Calculated properties

Q: What does r2SCAN+rVV10 give for the reaction [C7H7N]H* + Hf(NMe2)4 → [C7H7N]Hf(NMe2)3* + HNMe2 (Hf(NMe2)4 = tetrakis(dimethylamido)hafnium) at a full inhibitor layer of p-toluidine (bound by toluidine + OH* → C7H8N* + H2O; 4.2 per nm²), less one molecule per cell, on amorphous HfO2 with 6.7 OH/nm² (simulation cell cross-section 1.19 nm²) (remark: not checked against measurements; one patch of a glass that a learned potential made; other bonds change too)?
A: The ΔE_rxn (separated reactants → adsorbed products) is 0.66 eV and the net reaction energy with reactants and products at infinite separation is -0.15 eV.

Q: What does rev-vdW-DF2//r2SCAN+rVV10 give for the reaction C9H13O3Si* + H2O → SiPh(OMe)3 + OH* at a full inhibitor layer of trimethoxy(phenyl)silane (bound by SiPh(OMe)3 → SiC9H13O3* + ½ H2; 1.3 per nm²) on clean W(110) (simulation cell cross-section 1.48 nm²) (remark: r2SCAN+rVV10 missed its lab check on layers' densities and losses; a higher saddle may lie on the way; crowded by its periodic images; some of the layer's molecules broke further as it was packed)?
A: The energy of the transition state with respect to the separated reactants is 0.05 eV.

Q: What does HSE06-D3(BJ)//r2SCAN+rVV10 give for the reaction [C2H3O2]* + RuCpEt(CO)2 → [C2H3O2]Ru(C5H5)Et(CO)* + CO (RuCpEt(CO)2 = dicarbonyl(cyclopentadienyl)(ethyl)ruthenium) at a full inhibitor layer of acetic acid (bound by AcOH + OH* → C2H3O2* + H2O; 3.4 per nm²) on amorphous SiO2 with 4.1 OH per nm² (1.45 nm² cell) (remark: not checked against measurements; an unconfirmed saddle; one patch of a glass that a learned potential made; the slab has a lower form)?
A: The energy of the transition state with respect to the separated reactants is 1.88 eV and the reaction barrier from the adsorbed state is 2.63 eV.

Q: What does optB88-vdW//r2SCAN+rVV10 give for the reaction MoO2(acac)2 → C10H13MoO6* + H* (by C-H scission, with the H going to the surface's N; MoO2(acac)2 = bis(acetylacetonato)dioxomolybdenum) on clean TiN(100) (simulation cell cross-section 1.78 nm²) (remark: r2SCAN+rVV10 missed its lab check on barriers; crowded by its periodic images)?
A: The energy of the transition state with respect to the separated reactants is -3.87 eV.

Q: What does rev-vdW-DF2//r2SCAN+rVV10 give for the reaction Ru(EtCp)2 → C14H17Ru* + H* (by C-H scission; Ru(EtCp)2 = bis(ethylcyclopentadienyl)ruthenium) at a full inhibitor layer of butyl(dimethylamino)dimethylsilane (bound by SiMe2(nBu)(NMe2) → SiC8H20N* + ½ H2; 1.3 per nm²), less one molecule per cell, on clean Cu(111) (simulation cell cross-section 1.48 nm²) (remark: not checked against measurements; an unconfirmed saddle; the inhibitors move aside, over an unknown barrier)?
A: The energy of the transition state with respect to the separated reactants is 0.78 eV, the reaction barrier from the adsorbed state is 1.73 eV and the transition-state destabilization by the inhibitor (positive if raised), inhibited minus uninhibited surface at their respective best sites is 0.44 eV.

Q: What does r2SCAN+rVV10 give for bis(acetylacetonato)dicarbonylruthenium adsorbed on a full inhibitor layer of bis(dimethylamino)dimethylsilane (bound by SiMe2(NMe2)2 → SiC6H17N2* + ½ H2; 1.9 per nm²) on clean Ru(0001) (simulation cell cross-section 1.57 nm²)?
A: The minimum interatomic distance between O of the adsorbed molecule and H of the inhibitor layer is 2.40 Å and the net Bader charge of the adsorbed molecule is -0.04 e.